| Formula | Space group | Method | Enthalpy of formation [eV per atom] |
|---|---|---|---|
| Mn2BeSi3 | Amm2 | r²SCAN | -0.27 |
| Mg2O | P2_1/m | r²SCAN | -1.93 |
| NiBBi | P2_1/m | r2SCAN+rVV10 | -0.09 |
| CuHg3AlO5 | P-3m1 | r2SCAN+rVV10 | -0.93 |